Lu2OSeF2 (R-3m, #166) was studied in PBEsol, where its electron band mass equals 1.14 m₀.